Computed values

scalar-relativistic PBE0 run on Se–Lu pair (neutral atoms, isolated), pair energy minus the sum of the isolated-atom energies, lowest state found (remark: not checked against measurements) finished: interaction energy at a separation of 0.8 Å = 489.9 eV, interaction energy at a separation of 0.9 Å = 301.4 eV, interaction energy at a separation of 1 Å = 189.5 eV, interaction energy at a separation of 1.1 Å = 120.6 eV, interaction energy at a separation of 1.2 Å = 77.73 eV, interaction energy at a separation of 1.3 Å = 50.67 eV
r²SCAN-D4//ωB97X-D3(BJ) run on the gas-phase ion-pair formation e⁻ + MeCp → C6H6⁺ (SMILES CC1=CC=C[C]1) + H⁻ + e⁻, parent molecule: methylcyclopentadienyl radical (remark: not checked against measurements; a ground state's spin is unsure) finished: thermochemical threshold Eth(0 K) = 11.98 eV